Calculated properties

Task: estimate the PBEsol result for the band of the C-H stretch of CH3 bonded to Ru and Si (the 3rd highest in wavenumber of 3 such; one mode per cell) at the reacting site before the step Cl* + SiMe3* → SiMe3Cl (earlier: SiMe3Cl dissociates at its bond to Cl) on bare ruthenium (0001) substrate (1.0 nm² cell) (remark: not checked against measurements).
Answer: IR intensity per cell with the field normal to the surface 0.1 km/mol

Task: estimate the r2SCAN+rVV10 result for the band of the antisymmetric Si-O stretch of O bonded to two Si (one mode per cell) at the reacting site after the step Si-O-H* + HfCl4 → Si-O-HfCl3* + HCl (earlier: SiCl4 binds at O-H and loses Cl as HCl, then H2O replaces the grafted group's Cl with OH, releasing HCl (three times)) on α-cristobalite SiO2(101) with 4.9 single silanols per nm² (1.6 nm² cell) (remark: not checked against measurements; the product may have lower forms).
Answer: IR intensity per cell with the field normal to the surface 270 km/mol

Q: What does rev-vdW-DF2 give for the band of the antisymmetric Sn-H stretch of SnH3 bonded to Ge (one mode per cell) at the reacting site after the step SnH4(g) → SnH3* + H* (at neighbouring atoms of two dimers in one row (bare Ge and bare Ge)) on bare Si(001) slab with the (2×1) reconstruction (2.4 nm² cell) (remark: not checked against measurements; the product may have lower forms)?
A: The IR intensity per cell with the field normal to the surface is 10 km/mol.

Q: What does PBEsol give for the band of the umbrella of CH3 bonded to Al (the lower in wavenumber of 2 such; one mode per cell) at the reacting site before the step AlMe2* → AlMe* + Me* (earlier: AlMe3 monomer dissociates at its bond to Me) on bare amorphous InGaZnO4 (1.2 nm² cell) (remark: not checked against measurements; one small patch, and a learned potential made the glass; rough, from few k-points)?
A: The absolute IR intensity A per cell (E ∥ surface, both directions summed) is 130 km/mol.

Task: estimate the rev-vdW-DF2 result for the band of the wag of CH2 bonded to C and Ru (the lower in wavenumber of 2 such; one mode per cell) at the reacting site after the step Ru(dmbd)(CO)3 → Ru(dmbd)(CO)2* + CO (dmbd = 2,3-dimethylbutadiene) on β-Si3N4(0001) with 6.0 NH2 and 6.0 NH per nm² (1.5 nm² cell) (remark: not checked against measurements; the product may have lower forms).
Answer: IR intensity per cell with the field normal to the surface 1.6 km/mol

Q: What does rev-vdW-DF2 give for the band of the O-H stretch of weakly hydrogen-bonded OH bonded to two Al (3 modes per cell) at the reacting site after the step O-H* + HfBr4 → O-HfBr3* + HBr on hydroxylated α-Al2O3(0001), with 15.3 bridging OH per nm² (1.4 nm² cell) (remark: not checked against measurements; the product may have lower forms)?
A: The IR intensity per cell with the field normal to the surface is 300 km/mol.

Q: What does rev-vdW-DF2 give for the band of the C-H stretch of CH2 bonded to three Mo (the higher in wavenumber of 2 such; one mode per cell) at the reacting site after the step Me* → CH2* + H* (earlier: Me is adsorbed alone) on bare molybdenum (110) substrate (1.1 nm² cell) (remark: not checked against measurements; the product may have lower forms)?
A: The IR intensity per cell with the field normal to the surface is 1.4 km/mol.

Q: What does r2SCAN+rVV10 give for the band of the rock of CH3 bonded to Si (mixed with the antisymmetric Si-C stretch of CH3 bonded to Si; the 2nd highest in wavenumber of 3 such; 2 modes per cell) at the reacting site after the step N-H* + SiMe3(NMe2) → N-SiMe3* + HNMe2 on aminated monoclinic HfO₂(001) with surface densities of 3.8 bridging NH₂/nm² and 3.8 bridging OH/nm² (1.1 nm² cell) (remark: not checked against measurements; the product may have lower forms)?
A: The IR intensity per cell with the field normal to the surface is 0.8 km/mol.